We ran DFT-LDA on CaHfP (P4/nmm) (remark: doubtful: it includes the strain energy of another functional's geometry) and found that its ΔE_f is -0.94 eV per atom.

When BaMg2AsBi (P3m1, trigonal) is calculated with PET-MAD-S 1.6 (machine-learned potential), the ΔE_f is -0.96 eV per atom.

We ran SevenNet-l3i5 (machine-learned potential) on ReWTeSe3 (Pmn21, orthorhombic) (remark: doubtful: it includes the strain energy of another functional's geometry) and found that its ΔE_f is -0.27 eV per atom.

We ran HSE06 hybrid DFT on GaIn4BAs6 (C222, orthorhombic) (remark: doubtful: it includes the strain energy of another functional's geometry) and found that its ΔE_f is -0.20 eV per atom.

When CdHe2SnF6 (Fm-3m, cubic) is calculated with DFT (PBEsol), the ΔE_f is -1.89 eV per atom.

When ZnHgS2 (R3m, rhombohedral) is calculated with AM05, the ΔE_f is -0.41 eV per atom.

When CuZrGe2 (P4/nmm, tetragonal) is calculated with r2SCAN+rVV10, the ΔE_f is -0.54 eV per atom.

When GaAuMgSe3 (Cm, monoclinic) is calculated with DFT (PBEsol), the ΔE_f is -0.57 eV per atom.

We ran HSE06 hybrid DFT on Hf2N2S (P63/mmc, hexagonal) (remark: doubtful: it includes the strain energy of another functional's geometry) and found that its ΔE_f is -1.88 eV per atom.

We ran rev-vdW-DF2 on TiVSiGe3 (C2, monoclinic) (remark: doubtful: it includes the strain energy of another functional's geometry) and found that its ΔE_f is -0.25 eV per atom.

When AgRbSe (P63/mmc, hexagonal) is calculated with SCAN, the ΔE_f is -0.79 eV per atom.

When K2TiWN4 (I-4) is calculated with DFT (PBEsol), the ΔE_f is -0.86 eV per atom.